double perovskite Ba₂LiOsO₆, S_{O}, S doping level: 4.17%; GGA-PBEsol; density of states N(E) averaged over approximately E_F ± 0.4 eV 0.489 states/eV per atom